MgIrPd2B [P4/mmm] by r2SCAN => width of hyperbolic range 0.00 eV, mean interband ε2 from 800 to 2500 nm 37